DFT results

According to r²SCAN, an O atom (bonded to 1 In and 2 Ga; 3.69 Å from the defect) at an O vacancy holding two H (charge +2; as one H on metal and a hydroxyl; the missing O was bonded to 2 In and 1 Ga; nearest metals Ga at 1.9 Å, In at 2.3 Å, In at 2.4 Å, In at 3.4 Å and Ga at 3.5 Å) in amorphous In-Ga oxide (In:Ga = 1:2) (remark: not checked against measurements; a learned potential made the glass; includes a lasting rearrangement of the glass; without the cell's charged background, about 0.2 eV higher per unit of positive charge; with the core hole its sign may differ) has an initial-state O 1s binding-energy shift (relative to its element's mean in the defect-free film) of -0.08 eV and an initial-state O 1s binding-energy shift (relative to the same atom without the defect) of 0.12 eV.
According to r²SCAN, an O atom (neighbours Ga at 1.86 Å (which has 4 O), Zn at 1.95 Å (4 O), Zn at 1.97 Å (4 O), Zn at 2.00 Å (4 O)) in amorphous In-Ga-Zn oxide (In:Ga:Zn = 1:1:2) (defect-free, quenched sample 7) (remark: not checked against measurements; a learned potential made the glass) has an initial-state O 1s binding-energy shift (relative to its element's mean in the defect-free film) of 0.20 eV.
At the r²SCAN level, an O atom (bonded to 3 In and 1 Ga; 3.93 Å from the defect) at an O vacancy (charge 0; the missing O was bonded to 2 In and 1 Ga; nearest metals In at 1.7 Å, In at 1.9 Å, Ga at 2.0 Å, In at 3.6 Å and In at 3.8 Å) in amorphous In-Ga-O with In:Ga = 2:1 (remark: not checked against measurements; a learned potential made the glass; with the core hole its sign may differ) shows an initial-state O 1s binding-energy shift (relative to its element's mean in the defect-free film) of 0.21 eV and an initial-state O 1s binding-energy shift (relative to the same atom without the defect) of -0.18 eV.
At the r²SCAN level, an O atom (bonded to 3 In; 2.91 Å from the defect) at an O vacancy holding one H (charge -1; as H on metal; the missing O was bonded to 3 In and 1 Zn; nearest metals In at 1.8 Å, In at 2.3 Å, Zn at 2.7 Å, In at 3.7 Å and In at 3.8 Å) in amorphous In-Zn-O with In:Zn = 2:1 (remark: not checked against measurements; a learned potential made the glass; it may ionize in a larger cell; metals trap two of the electrons, and in HSE06 such forms are almost never as stable as charge +1; without the cell's charged background, about 0.2 eV higher per unit of positive charge; with the core hole its sign may differ) shows an initial-state O 1s binding-energy shift (relative to its element's mean in the defect-free film) of 0.19 eV and an initial-state O 1s binding-energy shift (relative to the same atom without the defect) of 0.50 eV.